Computed values

B3LYP run on 1:2 ordered perovskite barium magnesium tantalate, with r2SCAN cell and atomic positions finished: computed bandgap = 5.2 eV
revPBE run on K2SiO3 (space group P21/c) (remark: it relaxed far from the starting structure) finished: computed bandgap = 3.7 eV
CAM-B3LYP run on Tl2CeP2S7 (space group P2_1/c), geometry: r2SCAN-rVV10 finished: computed bandgap = 6.0 eV
G0W0 from HSE06 run on wolframite-type manganese tungstate, using the r2SCAN+U-optimized structure finished: computed bandgap = 4.0 eV
r²SCAN0 run on CsCl-type CsAu (space group Pm-3m), on the r2SCAN structure finished: computed bandgap = 2.0 eV [measured: optical gap = 2.5 eV (strong excitonic absorption threshold, weaker absorption at lower energies, optical absorption)]
r2SCAN run on α-bismuth(III) oxide (space group P2_1/c) finished: computed bandgap = 2.7 eV [measured: band gap = 2.9 eV]
PBEsol run on Ba3ThSe7 (space group Imm2) finished: computed bandgap = 0.8 eV
r²SCAN+rVV10 run on defect chalcopyrite HgIn2Te4 finished: computed bandgap = 1.0 eV [measured: band gap = 0.86 eV (defect chalcopyrite (uncertain), 298 K)]
G0W0 from r²SCAN run on CsHoZnTe3 (space group Cmcm), geometry: r2SCAN-rVV10 (remark: 4f levels left out) finished: computed bandgap = 2.7 eV [measured: band gap = 2.12 eV (approximate value)]
r²SCANh run on Ba8Sn4S15 (space group Pca21) finished: computed bandgap = 3.0 eV [measured: band gap = 2.31 eV (orthorhombic)]
HSE06 with spin-orbit coupling run on Tl3TaS4 (space group I-43m), on the r2SCAN+rVV10 structure finished: computed bandgap = 2.7 eV [measured: band gap = 2.6 eV]
r²SCAN0 run on GaMo4S8 (space group F-43m), on the r2SCAN structure finished: computed bandgap = 1.7 eV